r²SCAN run on a-InGaZnO4 (cooling rate 270 K/ps), O atom (bonded to 2 Ga and 1 Zn; 3.25 Å from the defect) at an O vacancy holding one H (charge -1; as H on metal; the missing O was bonded to 1 In, 1 Ga and 1 Zn; nearest metals Zn at 1.5 Å, Ga at 2.0 Å, In at 2.8 Å, In at 3.2 Å and Ga at 3.3 Å) (remark: such values missed their lab check; a learned potential made the glass; it may ionize in a larger cell; metals trap two of the electrons, and in HSE06 such forms are almost never as stable as charge +1) finished: ¹⁷O quadrupole coupling constant (C_Q) = 5.41 MHz, quadrupolar asymmetry = 0.78